Simulation summary

With RPBE//rev-vdW-DF2, we obtain for the reaction Ru(cyclo[C(CH2)CHCHCHCH])* → Ru* + cyclo[C(CH2)CHCHCHCH]* on Ru(0001) (remark: this method puts whole depositions too far uphill) a ΔE_rxn (species adsorbed separately) of -0.16 eV.
With r²SCAN+rVV10, we obtain for adsorbed SiH4 on a bare monoclinic HfO2 (-111) surface (molecular adsorption, coverage 0.76 nm⁻²) (remark: at best metastable, as a reacted form is lower in r2SCAN+rVV10) an adsorbate net charge from Bader analysis of 0.17 e and an E_vac(after adsorption) − E_vac(before adsorption) of 0.29 eV.
With PBE0-D3(BJ)//ωB97X-D3(BJ), we obtain for the gas-phase pre-insertion complex of NbCl5 and SiCl2 leading to Nb(SiCl3)Cl4 (S = 0) (remark: not checked against measurements) a H − H(separated reactants) at 298 K of -52.2 kJ mol⁻¹.
Calculations on a C atom (in C5CrO5; bonded to O and Cr; one of 4 alike) of reacted Cr(CO)6 (split into C5CrO5 (on Ni and Si) and CO (on Ni)) on bare NiSi(010), in the setting Pnma, whose b is the shortest axis (coverage 0.89 per nm²) with r²SCAN on r²SCAN+rVV10 geometries (remark: the thin slab distorts; the surface is metastable, as it has a lower form; other products may be lower) yield an atoms-in-molecules (AIM) charge on C in the ground state of 0.85 e, a Bader charge on core-ionised C, counting the hole's positive charge of 0.21 e, an extra electrons in the adsorbate's Bader volumes with the core hole relative to the ground state (overestimate of charge transfer) of 0.88 and a spread of the C 1s initial-state shifts across like atoms (highest minus lowest) of 0.32 eV.